Computed values

According to DFT-r2SCAN, a free-standing 3.1 nm thick (110) film of intermetallic ScAl (space group Pm-3m) (13 atomic layers, 300 K, current along [001], by projection on atomic spheres) has a share of the ballistic conductance carried by surface states (over 75% of their weight within 5 Å of the surface) of 32 %.
According to DFT-r2SCAN, a free-standing 2.95 nm thick (001) film of niobium arsenide (NbAs) (space group I41md) (20 atomic layers, unlike faces with the top one Nb-terminated, with 8.3 H atoms/nm² adsorbed in an ordered layer on the top face, 300 K, current along the less conductive in-plane <100> axis, by projection on atomic spheres) (remark: magnetic here, unlike the bulk, perhaps spuriously; its moments are unsure; functionals differ widely on its moments; not relaxed again in its lowest spin state; another spin state competes) has a share of the ballistic conductance carried by surface states (over 75% of their weight within 5 Å of the surface) of 40 %.